| Compound | Symmetry | Case | Functional | Remark | Result |
|---|---|---|---|---|---|
| beta-Si3N4 | P63/m | Os on Si's site, net spin 1 μB at charge -1 and 0 μB at charge -2, in a metastable form at charge -2 | HSE06 | one charge is never the lowest (negative U); a lower electronic state was found; such barriers missed their lab check, and real ones can be far lower | classical electron capture barrier at charge -1 from the configuration coordinate diagram 0.07 eV; ΔEb for e⁻ capture (Marcus), initial charge state -1 0.06 eV |
| monoclinic hafnium(IV) oxide | P2₁/c, no. 14 | Sn_{Hf}–V_{O}, oxygen site having 3 hafnium neighbours, mean distance 2.08 Å, excess of spin-up over spin-down worth 0 μB at charge 0 and 1 μB at charge -1 | HSE06 | such barriers missed their lab check, and real ones can be far lower | classical electron capture barrier at charge 0 from the configuration coordinate diagram 0.00 eV; ΔEb for e⁻ capture (Marcus), initial charge state 0 0.00 eV |